Computed values

the intermediate in the aqueous cleavage of the Si-Si bond of SiHF2-SiH3 (a cluster model of silicon) by acid hydrolysis with H3O⁺, 3 further explicit waters, etchant at 1 mol/L, associative path; at this point: adduct by B3LYP-D4/C-PCM → internuclear distance of the scissile Si–Si bond to the leaving group 2.354 Å, silicon–oxygen distance in the new bond 1.718 Å, angle of the new bond relative to the bond to the leaving group 117 °
second transition state in the aqueous cleavage of the Si-Si bond of SiH2(NH2)-SiH3 (a cluster model of silicon-rich nitride) by HF, 3 further explicit waters, etchant at 1 mol/L, associative path; at this point: Si-O forms by B3LYP-D4/C-PCM (remark: a structure keeps a stray imaginary mode) → internuclear distance of the scissile Si–Si bond to the leaving group 2.396 Å, magnitude of the imaginary wavenumber 36 cm-1, forming Si–O bond distance 2.654 Å, forming bond–leaving group bond angle 88 °
second transition state in the aqueous oxidation of the Si-Si bond of Si(OH)3-SiH(SiH3)2 (a cluster model of silicon) by peracetic acid, 3 further explicit waters, etchant at 1 mol/L, multistep oxidation; at this point: H transfer by B3LYP-D4/C-PCM → internuclear distance of the scissile Si–Si bond to the leaving group 2.365 Å, magnitude of the imaginary wavenumber 583 cm-1
intermediate in the aqueous oxidation of the Si-Si bond of SiH3-SiH3 (a cluster model of silicon) by H2O2, 2 further explicit waters, etchant at 1 mol/L, multistep oxidation; at this point: with the bond whole by B3LYP-D4/C-PCM → internuclear distance of the scissile Si–Si bond to the leaving group 2.351 Å